Calculated properties

According to binary-encounter-Bethe (BEB) theory on Hartree-Fock orbitals with an ωB97M-V threshold, gaseous BH2(NMe3) (name: dihydrido(trimethylamine)boron) (remark: not checked against measurements) has a total electron ionization (EI) cross-section maximum of 13.6 Å² and an electron energy at the peak of the ionisation cross section of 71 eV.
According to r2SCAN with semicore states, a Zn atom (bonded to 4 O at 1.93 to 2.11 Å) (the lower in coupling of 2 such) in gallium zinc oxide (amorphous, 1 Ga per 5 Zn) (undefected host, quenched structure no. 1) (remark: such values missed their lab check; a learned potential made the glass) has a ⁶⁷Zn C_Q of -21.6 MHz.
According to optB88-vdW on rev-vdW-DF2 geometries, an ordered monolayer of the alkyne C8H6 (R-C≡CH → RCC* + ½ H2, R = phenyl) on pristine (110) facet of W (Γ = 4.04 molecules nm⁻², 2/cell) (remark: not checked against measurements) has a grafting energy per molecule from the vapour onto the ungrafted surface (favourable when negative) of -3.94 eV.
According to BEEF-vdW on rescaled rev-vdW-DF2 geometries, Ag in place of one Co atom in the top plane of the ferromagnetic Co(0001) surface (remark: the same calculation in rev-vdW-DF2 missed its lab check on pure metals) has a ΔE for host + Ag(s) → host with Ag replacing one Co + Co(s, ferromagnetic) of 0.41 eV and a seg. energy (ref. like site at depth 4.0 Å, negative favors this site) of -1.29 eV.
According to optB88-vdW//rev-vdW-DF2, Co(iPr-dad)2 adsorbed on Si-terminated CoSi2(111) (iPr-dad: 1,4-diisopropyl-1,4-diazabutadiene) (remark: the same calculation in rev-vdW-DF2 missed its lab check on binding energies) has a harmonic free energy of adsorption at 10 Pa and 200 °C of -0.04 eV, a harmonic free energy of adsorption at 10 Pa and 300 °C of 0.29 eV and a harmonic free energy of adsorption at 10 Pa and 400 °C of 0.62 eV.
At the PBEsol level, polar o-HfO<sub>2</sub> co-doped on the cation sublattice with Y (3.12%) and Nb (3.12%) (zero stress, single Hf<sub>30</sub>YNbO<sub>64</sub> SQS, single domain, axis 1 ∥ long axis, axis 3 ∥ P (fluorite reference)) (remark: not checked against measurements) shows a C<sub>44</sub> of 89 GPa, a C<sub>55</sub> of 90 GPa and a C<sub>66</sub> of 131 GPa.
According to PBEsol, Pca2₁ Hf<sub>0.5</sub>Zr<sub>0.5</sub>O<sub>2</sub> with 6.25% Ni on cation sites, compensated by vacancies on 3.12% of O sites (cell and ions relaxed to zero stress, single Hf<sub>15</sub>Zr<sub>15</sub>Ni<sub>2</sub>O<sub>62</sub> SQS cell) (remark: not checked against measurements) has a calculated bandgap energy (counting any defect levels) of 0.89 eV.
At the r2SCAN+rVV10 in VASP level, AlCl3 on the clean bixbyite In2O3(111) surface (coverage 0.56 per nm², intact) (remark: not checked against measurements) shows an E(adsorbate/surface) − E(surface) − ½E(Al<sub>2</sub>Cl<sub>6</sub>) of -2.64 eV.
According to rev-vdW-DF2, adsorbed O atom on O-precovered Ir(211), precoverage 3.7 × 10¹⁴ cm⁻² (simulation cell of 1.09 nm² in the surface plane) has a sum of net atomic Bader charges over the adsorbate of -0.75 e, a ΔΦ (after minus before adsorption) of 0.10 eV and a largest harmonic frequency of the adsorbed species of 505 cm⁻¹.
At the PBEsol level, GaN (wurtzite), Ca content 8.33% and Zr content 8.33% of cation sites (film orientation (0001), -2% biaxial strain, Ga<sub>40</sub>Ca<sub>4</sub>Zr<sub>4</sub>N<sub>48</sub> simulation cell, one quasi-random structure) (remark: not checked against measurements) shows a piezoelectrically stiffened longitudinal sound velocity along the c axis of 7.41 km s⁻¹.
At the optB86b-vdW on r2SCAN geometries level, vacancy-assisted ruthenium migration in TiB<sub>2</sub> (titanium diboride) in P6/mmm (replacing titanium, with a titanium-site vacancy as its partner) (remark: not checked against measurements; may not be converged with the cell's size) shows a solute–vacancy binding energy (positive = attractive) of 0.75 eV.
At the r2SCAN-D4//ωB97X-D3(BJ) level, the gas-phase dissociative electron attachment e⁻ + IrO2H → Ir(O)H + O⁻ (remark: not checked against measurements) shows a 0 K thermochemical threshold energy of 4.64 eV.
According to r2SCAN+rVV10 on rescaled rev-vdW-DF2 geometries, P substituting for one Cu atom at a depth of 3.6 Å in Cu(100) (remark: the same calculation in rev-vdW-DF2 missed its lab check on pure metals) has an energy change on replacing one copper atom with phosphorus drawn from gaseous PH<sub>3</sub> less 3/2 H<sub>2</sub>, the removed atom going to solid copper of -0.05 eV and a seg. energy (ref. like site at depth 5.4 Å, negative favors this site) of 0.07 eV.
At the scalar-relativistic CCSD(T) level, the Fe + Ni system (two neutral atoms in free space) (state: lowest found, energy reference: free atoms) (remark: not checked against measurements) shows a potential energy of interaction with the atoms 1.3 Å apart of 14.68 eV and a potential energy of interaction with the atoms 2 Å apart of -0.634 eV.
According to r2SCAN-D4//ωB97X-D3(BJ), the reaction CClI<sub>2</sub>(g) + e⁻ → CClI⁻(g) + I(g) (remark: not checked against measurements) has a 0 K thermochemical threshold energy of -0.22 eV.
According to RPBE ΔSCF on r2SCAN+rVV10 geometries, a P atom (bonded to 3 H, and to Ru of the surface) of intact adsorbed PH3 on (0001) surface of ruthenium with every fcc hollow occupied by one hydrogen atom (adsorption density 0.99 nm⁻²) (remark: not checked against measurements) has a work-function-corrected P 2p3/2 binding energy shift vs. P with 3 bonded H neighbours in PH<sub>3</sub> vapour (Φ of the adsorbate-free surface added) of -1.14 eV.